| compound | space group | case | theory | result |
|---|---|---|---|---|
| monoclinic GeSiN<sub>2</sub>O | No. 8 | -2.25% biaxial strain in (001), no Poisson relaxation | CHGNet 0.3.0 (machine-learned potential) | ΔE vs. the undeformed cell 7.894 meV atom⁻¹; average in-plane stress (tensile positive) -4.148 GPa |
| trigonal MgBaNa<sub>2</sub>P<sub>2</sub>O<sub>8</sub> | No. 147 | (0001) plane strained biaxially by -2.25% | PET-MAD-S 1.6 (machine-learned potential) | ΔE vs. the undeformed cell 8.528 meV atom⁻¹; average in-plane stress (tensile positive) -5.221 GPa |
| orthorhombic Hf<sub>2</sub>MgO<sub>5</sub> | No. 63 | -2.4% [010] uniaxial strain, lateral dimensions fixed | SevenNet-0 (machine-learned potential) | ΔE vs. the undeformed cell 6.076 meV atom⁻¹; uniaxial stress (+ tensile, − compressive) -6.030 GPa |
| rhombohedral ordered AlP<sub>0.6</sub>As<sub>0.4</sub> | No. 160 | under uniaxial strain of +2% in the [0001] direction | GGA-PBE | ΔE vs. the undeformed cell 3.684 meV atom⁻¹; uniaxial stress (+ tensile, − compressive) 2.697 GPa |
| trigonal Sn<sub>3</sub>HfSe<sub>8</sub> | No. 164 | -3.6% biaxial strain in (0001), no Poisson relaxation | PET-OMat-S+D3(BJ) (machine-learned potential) | ΔE vs. the undeformed cell 30.83 meV atom⁻¹; average in-plane stress (tensile positive) -5.733 GPa |
| NaBiTiSnO6 | R3 | -3% uniaxial strain along [11-20] | PET-OMat-S (machine-learned potential) | ΔE vs. the undeformed cell 5.989 meV atom⁻¹; uniaxial stress (+ tensile, − compressive) -4.809 GPa |
| orthorhombic ordered W<sub>0.75</sub>Mo<sub>0.25</sub>Ge<sub>0.25</sub>Si<sub>1.75</sub> | No. 44 | (001) plane strained biaxially by -1.2% | PET-OMat-S (machine-learned potential) | ΔE vs. the undeformed cell 5.487 meV atom⁻¹; average in-plane stress (tensile positive) -5.459 GPa |
| A-type lutetium(III) oxide | No. 164 | (0001) plane strained biaxially by +0.75% | PET-OMat-S (machine-learned potential) | ΔE vs. the undeformed cell 1.360 meV atom⁻¹; average in-plane stress (tensile positive) 2.223 GPa |
| WTiSe3Te | - | sheet, -0.75% biaxial strain in its plane | PET-OMat-S (machine-learned potential) | ΔE vs. the undeformed cell 1.185 meV atom⁻¹; average in-plane stress (tensile positive) -0.730 N/m |
| bismuth ruthenium oxide pyrochlore | - | (110) plane strained biaxially by -0.5% | LDA | ΔE vs. the undeformed cell 0.794 meV atom⁻¹; average in-plane stress (tensile positive) -1.937 GPa |
| trigonal Al<sub>5</sub>Cu | No. 164 | under uniaxial strain of -1.5% in the [0001] direction | MACE-MPA-0 (machine-learned potential) | ΔE vs. the undeformed cell 0.751 meV atom⁻¹; uniaxial stress (+ tensile, − compressive) -1.050 GPa |
| hexagonal Ti<sub>5</sub>Ge<sub>3</sub> | No. 193 | (0001) plane strained biaxially by +1% | MACE-MPA-0 (machine-learned potential) | ΔE vs. the undeformed cell 3.171 meV atom⁻¹; average in-plane stress (tensile positive) 3.111 GPa |
| hexagonal ZnMgNF | No. 187 | (0001) plane strained biaxially by -3% | GGA-PBEsol | ΔE vs. the undeformed cell 21.11 meV atom⁻¹; average in-plane stress (tensile positive) -9.917 GPa |
| wurtzite indium(III) nitride | - | (0001) plane strained biaxially by +0.8% | PET-OMat-S (machine-learned potential) | ΔE vs. the undeformed cell 1.392 meV atom⁻¹; average in-plane stress (tensile positive) 1.721 GPa |
| InGaAsSb | Pm | +4.5% shear strain between [100] and [010] | MS2 | ΔE vs. the undeformed cell 5.203 meV atom⁻¹; shear stress τ 1.340 GPa |
| rhombohedral ordered Cs<sub>2</sub>Hf<sub>0.5</sub>Zr<sub>0.5</sub>I<sub>6</sub> | No. 166 | +2% biaxial strain in (10-10), no Poisson relaxation | PET-OMat-S (machine-learned potential) | ΔE vs. the undeformed cell 1.810 meV atom⁻¹; average in-plane stress (tensile positive) 0.277 GPa |
| rhombohedral AuPd | No. 166 | (10-10) plane strained biaxially by -0.5% | PET-OMAD-S (machine-learned potential) | ΔE vs. the undeformed cell 0.468 meV atom⁻¹; average in-plane stress (tensile positive) -0.978 GPa |
| InPO4 | Pnma | -2.4% uniaxial strain along [010] | LDA | ΔE vs. the undeformed cell 3.038 meV atom⁻¹; uniaxial stress (+ tensile, − compressive) -3.313 GPa |
| trigonal Al<sub>2</sub>GaPAs<sub>2</sub> | No. 156 | (0001) plane strained biaxially by -2.4% | PET-MAD-S 1.6 (machine-learned potential) | ΔE vs. the undeformed cell 13.62 meV atom⁻¹; average in-plane stress (tensile positive) -4.274 GPa |
| SiSn | C2/c | +1% biaxial strain in the (001) plane | MACE-MPA-0 (machine-learned potential) | ΔE vs. the undeformed cell 1.222 meV atom⁻¹; average in-plane stress (tensile positive) 0.709 GPa |
| monoclinic ordered In<sub>0.25</sub>Ga<sub>0.25</sub>Al<sub>0.5</sub>Sb | No. 8 | under uniaxial strain of -0.5% in the [001] direction | GGA-PBEsol | ΔE vs. the undeformed cell 0.215 meV atom⁻¹; uniaxial stress (+ tensile, − compressive) -0.351 GPa |
| rock-salt tin antimonide | - | (001) plane strained biaxially by +2% | PET-OMAD-S (machine-learned potential) | ΔE vs. the undeformed cell 8.841 meV atom⁻¹; average in-plane stress (tensile positive) 2.399 GPa |
| rhombohedral ordered KTa<sub>0.5</sub>Nb<sub>0.5</sub>O<sub>3</sub> | No. 160 | (0001) plane strained biaxially by -0.75% | PET-OMat-S (machine-learned potential) | ΔE vs. the undeformed cell 1.308 meV atom⁻¹; average in-plane stress (tensile positive) -2.116 GPa |
| trigonal ordered Ti<sub>0.5</sub>Zr<sub>0.5</sub>S<sub>2</sub> | No. 156 | under uniaxial strain of -0.75% in the [11-20] direction | PBE+D3(BJ) | ΔE vs. the undeformed cell 0.535 meV atom⁻¹; uniaxial stress (+ tensile, − compressive) -1.014 GPa |